Calculated properties

Calculations on a sheet of BiSbTe3 (P2/m) (2 layers) with PBE+D3(BJ) yield an electron affinity of 4.4 eV. Calculations on a (110)-oriented film of magnesium monoxide (about 10 Å thick, with zinc in place of the outermost magnesium) with GGA-PBEsol yield an electron affinity of 4.5 eV. Calculations on the (0 0 1) surface of rocksalt zinc monoxide (4.3 Å thick film) with HSE06@PBE yield an electron affinity of 4.0 eV. In experiments on ZnO (P63mc), the electron affinity is 4.2 eV (approximate). With r2SCAN meta-GGA, we obtain for the (1 1 0) surface of copper indium ditelluride (I-42d, no. 122) (8.9 Å thick film) an electron affinity of 3.8 eV. With GGA-PBE, we obtain for the (001) surface of pyrite-type CdS2 (Pa-3) (12.6 Å film) (remark: doubtful: the k-points may have missed a band edge, or a crossing of bands) an electron affinity of 3.8 eV. Calculations on the (0 1 0) surface of chalcostibite copper antimony disulphide (9.6 Å thick film) with PW91 yield an electron affinity of 4.3 eV. Experimentally, CuSbS2 (Pnma) has an electron affinity of 3.43 eV (XPS). Calculations on the (11-20) surface of InGaSbAs (P3m1) (8.6 Å film) with GGA-PBEsol yield an electron affinity of 3.9 eV. With HSE06@PBE, we obtain for the (11-20) surface of In2GaAlN4 (P3m1, no. 156) (8.4 Å thick film) an electron affinity of 4.4 eV. Calculations on the (0 1 0) surface of Al5PAs4 (Cm, no. 8) (4.0 Å thick film) with GGA-PBEsol yield an electron affinity of 3.8 eV. Calculations on a nanosheet of monoclinic chromic chloride (2-layer-thick film) with vdW-DF yield an electron affinity of 5.2 eV. With PBE+D3, we obtain for the (11-20) surface of Al2PAs (R3m, no. 160) (4.0 Å thick film) an electron affinity of 3.5 eV. With r2SCAN+rVV10, we obtain for a nanosheet of HfPtS4 an electron affinity of 5.3 eV. Calculations on the (11-20) surface of SnSi5 (P3m1, no. 156) (H-terminated 8.0 Å slab) with GGA-PBEsol yield an electron affinity of 3.6 eV. With GGA-PBEsol, we obtain for the (0 0 1) surface of KNaTe (Pnma, no. 62) (4.6 Å thick film) an electron affinity of 1.3 eV. Calculations on a (11-20) film of GaAlN2 (about 8 Å thick, with In for the outermost Ga) with GGA-PBEsol yield an electron affinity of 4.0 eV. With GGA-PBE, we obtain for the (1 1 1) surface of cuprite (red copper oxide) (12.4 Å thick film) an electron affinity of 4.3 eV. As measured, Cu2O (cuprite, Pn-3m) has an electron affinity of 3.1 eV (300 K, approximate). With GGA-PBEsol, we obtain for the (0 1 0) surface of InSc2N3 (Immm, no. 71) (4.5 Å thick film) an electron affinity of 2.8 eV. Calculations on a nanosheet of Mo2STe3 (Pmc2_1, no. 26) (2-layer-thick film) with optB88-vdW (remark: doubtful) yield an electron affinity of 3.7 eV. Calculations on the (001) surface of rock-salt RbF (Fm-3m) (14.0 Å film) with GGA-PBEsol yield an electron affinity of 0.7 eV. With GGA-PBEsol, we obtain for the (0 1 0) surface of GaAlAs2 (Pmc2_1, no. 26) (13.8 Å thick film) an electron affinity of 3.9 eV. Calculations on the (110) surface of zinc-blende GaAs (F-43m) (16.0 Å film) with PBE+D3(BJ) yield an electron affinity of 4.0 eV. When it is measured, the electron affinity is 4.07 eV (single crystal, (110) face, photoelectric threshold minus gap). With PBE0@PBE, we obtain for the (0 0 1) surface of KO4Cl (Pnma, no. 62) (11.2 Å thick film) an electron affinity of 0.9 eV. With BLYP, we obtain for the (1 0 0) surface of titanium(IV) oxide(B) (C2/m, no. 12) (5.8 Å thick film) an electron affinity of 4.2 eV. Experiment gives TiO2 (rutile, P42/mnm) an electron affinity of 4 eV (single crystal, vacuum-reduced n-type, derived using Au work function 4.9 eV, Au Schottky barrier height). Calculations on a nanosheet of WSSe (P3m1, no. 156) (2-layer-thick film) with HSE03 yield an electron affinity of 3.3 eV.